Simulation summary

Compound & Space group & Case & Method & Result \\
\hline
RhPt2Sn & P4/mmm, #123 & +2.4% uniaxial strain along [110] & r2SCAN meta-GGA & lattice constant a 3.990 Å; lattice constant c 4.019 Å; density 15.89 g/cm³; mean distance to the nearest neighbour 2.781 Å; shortest distance from Pt to its first shell of neighbours 2.781 Å; longest distance from Pt to its first shell of neighbours 2.860 Å \\
AuAg4Sn & Pm, #6 & - & DFT (PBEsol) & lattice constant a 3.029 Å; lattice constant b 4.715 Å; lattice constant c 7.624 Å; density 11.62 g/cm³; mean distance to the nearest neighbour 2.868 Å; mean distance from Sn to its 12 nearest neighbours 2.953 Å \\